DFT results

Task: estimate the r2SCAN meta-GGA result for a slab model of the (100) surface of TiPt5 (thickness t ≈ 10 Å).
Answer: DOS within ~0.2 eV of EF 0.740 states/eV per atom

Task: estimate the DFT (PBEsol) result for BaCaC2O6 in P21/m.
Answer: E_f -2.36 eV per atom

Task: estimate the PET-MAD-S 1.6 (machine-learned potential) result for SrAgCu2Sb2 in P-3m1.
Answer: E_f -0.35 eV per atom

Task: estimate the DFT (PBEsol) result for As substituting for Te in Pd2MnTe4 in I41/amd (1 in 16).
Answer: ΔE_sub 0.38 eV

Task: estimate the MS-B86bl result for the (001) surface of K2NiF4-type K2CoF4 in I4/mmm (6.5 Å film).
Answer: electron work function 2.33 eV

Task: estimate the DFT-LDA result for Sn3Te2S2 in C2/m.
Answer: theoretical bandgap 0.00 eV

Task: estimate the TPSS result for the point defect Pb_Sb in RhSbSe in P213, no. 198 (site fraction 1/16) (remark: doubtful: it includes the strain energy of another functional's geometry).
Answer: ΔE_sub 1.20 eV

Q: What does r2SCAN+D3(BJ)-ATM give for the (11-20) MgYPt4Al2 surface in R-3m, no. 166 (t_film = 8.6 Å) (remark: doubtful: it includes the strain energy of another functional's geometry)?
A: The surface energy per unit area is 1.69 J m⁻².

Q: What does HSE06 hybrid DFT give for the point defect Zn_Ga in RuPdGaAl in F-43m, no. 216 (site fraction 1/8)?
A: The DOS within ~0.4 eV of EF is 0.237 states/eV per atom.

Q: What does r2SCAN meta-GGA give for SrCuZn3 in Cmcm, no. 63?
A: The E_f is -0.18 eV per atom.

Q: What does HSE06 hybrid DFT give for the (11-20) Pt2NiSi4 surface in R-3m, no. 166 (t_film = 9.4 Å)?
A: The DOS within ~0.2 eV of EF is 0.305 states/eV per atom.

Q: What does r2SCAN meta-GGA give for the point defect N_O (next to 2 Cd, 2 Mg and 2 Zn) in MgCdZn2O4 in Cmmm, no. 65 (site fraction 1/16)?
A: The ΔE_sub is 5.14 eV.

Task: estimate the HSE06 hybrid DFT result for the point defect Ti_Hf in HfZrNbN3 in P-6m2, no. 187 (site fraction 1/8).
Answer: DOS within ~0.4 eV of EF 0.158 states/eV per atom

Q: What does HSE06 hybrid DFT give for Mn substituting for Mo in MoRh4 in C2/m (1 in 6)?
A: The DOS within ~0.4 eV of EF is 0.764 states/eV per atom, the spin polarisation near the Fermi level is 0.68 %, the total magnetic moment per cell is 4.853 Bohr magnetons and the largest local magnetic moment (spin contribution) is 4.280 Bohr magnetons.

Task: estimate the DFT-LDA result for a slab model of the (11-20) surface of SrRh2Zn (film thickness ~11 Å, plane indexed on the ordered lattice, Ru replacing the outermost Rh atoms).
Answer: electron work function 3.48 eV

Q: What does HSEsol give for the neutral point defect Sn_Ga in Ca3PtGa3Sn2 in P31m, no. 157 (simulation box of 27 atoms)?
A: The DOS within ~0.4 eV of EF is 0.223 states/eV per atom.